Calculated properties

r2SCAN run on amorphous gallium-zinc oxide (5:1 Ga:Zn), O atom (neighbours Ga at 1.91 Å (which has 4 O), Ga at 1.93 Å (4 O), Ga at 2.00 Å (4 O); 2.1 Å from the defect) at an O vacancy (charge +2; the missing O was bonded to 3 Ga; nearest metals Ga at 1.9 Å, Ga at 2.8 Å, Ga at 2.9 Å, Ga at 3.1 Å and Ga at 3.6 Å) (remark: not checked against measurements; a learned potential made the glass; includes a lasting rearrangement of the glass; without the cell's charged background, about 0.2 eV higher per unit of positive charge; with the core hole its sign may differ) finished: initial-state O 1s binding energy relative to the average for oxygen in the defect-free film = 1.11 eV, defect-induced initial-state shift in the O 1s binding energy of the same atom = 2.08 eV
ωB97X-D3(BJ) run on transition state of the gas-phase protolysis Mo((CH3)3CN)2(N(CH3)2)2 + H2O2 → Mo((CH3)3CN)2(N(CH3)2)(OOH) + HN(CH3)2, singlet path finished: H···N separation in the nascent bond = 1.34 Å, BO_Mayer(H–N) of the forming bond = 0.36
LAK with a full core hole on r2SCAN geometries run on amorphous oxide with a metal composition of In:Ga:Zn = 2:1:3, O atom (neighbours In at 2.03 Å (which has 6 O), In at 2.19 Å (6 O), In at 2.20 Å (6 O), In at 2.35 Å (5 O)), defect-free, quenched sample 2, 1 eV broadening, energy scale calibrated to ZnO's measured peak (remark: such values missed their lab check; a learned potential made the glass) finished: O K-edge absorption threshold (taken at a cross-section of 0.25 Mb) = 531.63 eV, spectral centroid E_c of the oxygen K-edge absorption in the range 528 to 548 eV = 538.29 eV, O K-edge XAS peak position (1st of 3 peaks) = 533.2 eV, O K-edge absorption peak energy (2nd of 3 peaks) = 536.8 eV, E_peak (O K-edge absorption, peak 3 of 3) = 540.3 eV
harmonic transition-state theory on rev-vdW-DF2 run on reaction Si2H6* → 2 SiH3* on Rh(111) precovered with 2.5 Me-amd per nm², 1.57 nm² cell, Me-amd: N,N'-dimethylacetamidinate (remark: this method missed its lab check on clean surfaces' barriers; the path may rise further; only an estimate, as no saddle converged; further bonds break past the saddle) finished: log10(s_r) at 300 °C, with s_r the reactive sticking coefficient without blocking by the layer = -1.7
rev-vdW-DF2 run on AlClI2* → AlI2* + Cl* on the Al-terminated Ni2Al3(10-11) surface finished: length of the breaking Al-Cl bond in the transition state = 3.35 Å, magnitude of the imaginary vibrational wavenumber at the saddle point, slab kept rigid = 79 cm-1, total net Bader charge of the adsorbed species in the TS geometry = -1.50 e, ZPVE correction to the forward barrier height = -0.01 eV
DD-PBE0 on HSE06 geometries run on α-aluminium oxide, pair made of a Ca substitutional on Al and a F substitutional on O, charge +1, spin 1/2, about C1 symmetry, nucleus: Ca with 5 O at 2.07 to 2.30 Å and 1 F at 2.10 Å, part of the defect, 4.06 Å from the atom with the most spin (remark: the sign means little, as η is near 1) finished: quadrupole coupling constant e²qQ/h of ⁴³Ca = 3.47 MHz
HISS run on ZrSiO4 in I41/amd, N on O's site, net spin 0 μB at charge +1 and 1 μB at charge 0 (remark: one charge is never the lowest (negative U); the same atoms are lower as another defect; a lower electronic state was found; such values missed their lab check) finished: relaxation energy in charge state +1, from the equilibrium geometry of charge state 0 = 2.47 eV, relaxation energy in charge state 0, from the equilibrium geometry of charge state +1 = 5.10 eV
r2SCAN on HSE06 geometries run on ordered Hf0.5Zr0.5O2 in Pc, no. 7, pair made of a Ga substitutional on Hf and a N substitutional on O, polar orthorhombic phase, Hf and Zr in alternate (001) planes, charge -1, spin 1/2, on the O site with 2 Hf and 1 Zr at a mean 2.11 Å, about C1 symmetry, nucleus: O with 1 Hf at 2.00 Å, 1 Ga at 2.10 Å and 1 Zr at 2.11 Å, 2.7 Å from the atom with the most spin (remark: this charge is never the stable one; the sign means little, as η is near 1) finished: ¹⁷O quadrupolar coupling constant C_Q = -1.82 MHz
r2SCAN run on amorphous indium-gallium oxide (1:2 In:Ga), O atom (bonded to 2 In and 1 Ga; 2.77 Å from the defect) at an O vacancy holding one H (charge -1; as H on metal; the missing O was bonded to 2 Ga; nearest metals Ga at 1.4 Å, Ga at 1.7 Å, Ga at 2.6 Å, In at 2.9 Å and In at 3.5 Å) (remark: such values missed their lab check; a learned potential made the glass; metals trap two of the electrons, and in HSE06 such forms are almost never as stable as charge +1) finished: ¹⁷O quadrupolar coupling constant C_Q = 5.10 MHz, η (EFG) = 0.59
LDA + Landauer transport run on Mn substituting for Si at the (101) twin boundary in MnP-type NiSi, 0.99 solute atoms per nm² (remark: the same calculation in r2SCAN missed its lab check on pure metals' clean boundaries; a lower structure may exist; what a magnetic solute adds depends strongly on the functional; may not be converged) finished: impurity-induced excess boundary resistance (resistance × area) = 0.44 fΩ m², Sharvin-corrected specific resistance = 2.02 fΩ m², 1 − T̄ (T̄ = mean electron transmission probability) = 56.1 %, Landauer conductance per unit cross-sectional area = 0.2784 ×10¹⁵ S/m²
rev-vdW-DF2//r2SCAN+rVV10 run on InN(000-1)-(2×2)-In_ad, clean surface, reaction C3H8(g) → CH(CH3)2* + H* (dissociative adsorption; CH(CH3)2 goes to the In adatom and H to the N rest atom) at an adatom and the nearest rest atom (bare In and bare N), 1.30 nm² cell (remark: not checked against measurements) finished: E_ads before reaction (negative = bound) = -0.32 eV, energy of reaction, from isolated reactants to product = -2.04 eV
ωB97M-V/C-PCM//B3LYP-D4 run on aqueous reaction H3PO4 + Y(OH)2(OYF2(H2O))(H2O) → YF2(OP(O)(OH)2)(H2O) + Y(OH)3(H2O), undissociated molecules at 1 mol/L in pure water, no explicit solvent (remark: checked against only a few measurements) finished: G(products) − G(reactants) at 25 °C = -8.0 kJ/mol
DD-PBE0 on HSE06 geometries run on 4H-silicon carbide, pair made of a B substitutional on C and a Sc substitutional on Si, 4H polytype, charge -1, spin 1/2, on the hexagonal site of C and the quasi-cubic site of Si, about Cs symmetry, nucleus: Si with 4 C at 1.86 to 1.89 Å, 4.52 Å from the atom with the most spin, mean of 2 alike finished: site spin magnetisation (Voronoi-cell integration) = 0.012 electrons
r2SCAN+rVV10//rev-vdW-DF2 run on H loss from Si2H6* to give SiH3SiH2* and H* on the Si-terminated (10-12) facet of NbSi2 already carrying 6.5 Br adatoms per nm², 1.53 nm² cell (remark: the same calculation in rev-vdW-DF2 missed its lab check on clean surfaces' barriers; the surface itself rearranges; the layer rearranges into a higher form than its reference, and a lower one may exist; an adsorbed state may be short-lived; the saddle has no imaginary mode on a rigid slab; DFT didn't follow the whole path) finished: E_TS − E(separately adsorbed products) = 1.18 eV
RPBE//rev-vdW-DF2 run on reaction HfCp2Cl2* → HfCpCl2* + (Cp)* on Hf/N-terminated HfN(100) (remark: DFT didn't follow the whole path) finished: activation energy (E_a) relative to the adsorbed reactant state = 1.12 eV, saddle-point energy with respect to the gaseous reactant = 0.52 eV
r2SCAN run on bixbyite yttrium(III) oxide, pair made of an Al substitutional on Y and a Hf substitutional on Y, charge -1, C1 symmetry finished: average distance between the defect Al atom and 2 neighboring O atoms = 1.775 Å, total spin magnetic moment = 0 Bohr magnetons
PBEsol ΔSCF on r2SCAN+rVV10 geometries run on α-cristobalite SiO2(101) surface with 4.9 single silanol groups per nm², C atom (in a molecule with no bond to the surface; bonded to 3 H and O; one of 3 alike) of intact adsorbed B(OMe)3, coverage 0.61 per nm² (remark: not checked against measurements) finished: core-level C 1s binding-energy shift (relative to C bonded to 3 H and O in gaseous B(OMe)3) = 0.14 eV
DD-RSH-CAM run on Al8SbAs7 in F-43m, Cr on Al's site, an ordered alloy, on the 16e site with 3 As + 1 Sb neighbours at a mean 2.49 Å (remark: may be too deep; this method missed its lab check on levels) finished: spectral width of the emission at T = 300 K (e⁻ capture, initial q = 0) = 0.22 eV
PBEsol ΔSCF on HSE06 geometries run on SiO2 on Si3N4, N atom (bonded to 2 Si at 1.63 Å with an angle of 121°; 3.8 Å from the defect's centre; 3.4 Å into the amorphous Si3N4 from the interface) at a Si dangling bond (backed by three N) with B in place of the Si (charge -2; 6.6 Å into the amorphous Si3N4 from the interface) in a stack (remark: atoms' shifts narrowly missed their lab check; one small model of the interface; its carriers may lie in a trap of the stack's own) finished: E_B(N 1s, with defect) − E_B(N 1s, same atom without defect) = -2.92 eV, N 1s binding-energy shift excluding final-state screening, vs. the same atom with no defect = -2.75 eV, final-state component of the N 1s CLS vs. the same atom in the defect-free cell = -0.17 eV
rev-vdW-DF2 run on a 4-layer stack of GaS in AbbA BaaB AbbA BaaB stacking, sites lettered from the bottom, anions in capitals (remark: not checked against measurements) finished: absolute VBM position (referenced to the vacuum above) = -5.935 eV, conduction band minimum relative to the top vacuum level = -4.170 eV
ωB97X-D3(BJ) run on gas-phase abstraction Sc(Me-amd)3 + CH3 → Sc(CH3NC(CH3)NCH2)(Me-amd)2 + CH4, Me-amd: N,N'-dimethylacetamidinate finished: q_Hirshfeld(Sc) in product 1 = 0.52 e, r(C–H) for the bond formed in the second product = 1.10 Å, second-product Mayer bond order for the newly created C–H bond = 1.00, Hirshfeld charge at the C center of the second product = -0.17 e
r2SCAN ΔSCF run on monoclinic zirconium oxide, pair made of a Ge substitutional on Zr and a N substitutional on O, charge +1, on the O site with 3 Zr at 2.05 to 2.16 Å, atom: Zr with 6 O at 2.03 to 2.30 Å and 1 N at 2.26 Å, 2.3 Å from the defect (remark: such values missed their lab check, which had only other elements) finished: ΔE_B(Zr 3d) relative to the perfect crystal = 0.10 eV, initial-state Zr 3d binding-energy shift with respect to the pristine crystal = 0.17 eV, final-state term of the Zr 3d CLS (referenced to the defect-free bulk) = -0.07 eV
r2SCAN+rVV10 run on β-Si3N4(0001) terminated with 6.0 NH2 and 6.0 NH groups per nm², reaction N-H* + Cu(acac)2 → N-Cu(acac)* + Hacac (first ligand exchange), 1.50 nm² cell finished: zero-point vibrational energy (ZPVE) correction to the adsorption energy of the reactant before it reacts = 0.00 eV, zero-point vibrational contribution to the energy of reaction, from isolated reactants to isolated products = -0.04 eV
ωB97X-V run on ReCl5···N2H4 precursor complex on the gas-phase protolysis pathway to Re(NH2NH)Cl4 + HCl, triplet finished: Hirshfeld group charge Q of the atoms originating from the first reactant = -0.28 e, net unpaired spin population on the atoms from the first reactant = 1.99